Simulation summary

r²SCAN+rVV10 predicts that an unsupported (110) nanosheet comprising 6 cationic layers of t-ZrO2 (P42/nmc) (indices based on a 3.6 × 3.6 × 5.2 Å unit cell, -1.5% in-plane biaxial strain, no adsorbates) (remark: not checked against measurements; it may have no barrier to the lower form; only metastable; the k-mesh can miss a band edge) has an average ionization potential of the two surfaces of 7.63 eV, an electron affinity averaged over both surfaces of 3.84 eV and a calculated band-gap energy (counting any surface states) of 3.8 eV.

one-shot HSE06 on r²SCAN+rVV10 orbitals and geometries gives an isolated slab with 2 metal-atom layers built from bulk non-polar Pbcn HfO2 in the (110) orientation (Miller indices referred to a 4.9 × 5.7 × 5.2 Å cell, clean surface) (remark: this method missed its lab check; the k-mesh can miss a band edge) an ionisation energy I from bulk E_v (mean of top and bottom faces) of 7.87 eV.

HSE06 on r²SCAN+rVV10 geometries gives a free-standing (010) slab of monoclinic (P21/c) Hf0.5Zr0.5O2 with 6 cation layers (layer-by-layer Hf/Zr alternation, 1 O-to-NH substitution(s) per surface in a 27 Å² cell) (remark: this method missed its lab check; sensitive to the arrangement of H; the k-mesh can miss a band edge) an ionisation energy I from bulk E_v (mean of top and bottom faces) of 7.76 eV.